DFT results

Compound, System, Functional, Remark, Shortest nonbonded distance from adsorbate H to surface Cu [Å], Largest change in H-H bond length on adsorption [Å]
H2 adsorbed on the clean Cu(111) surface, "intact molecule, surface coverage 1.14 nm^-2", r2SCAN+rVV10, "at best metastable, as a reacted form is lower in r2SCAN+rVV10", 2.83, 0.005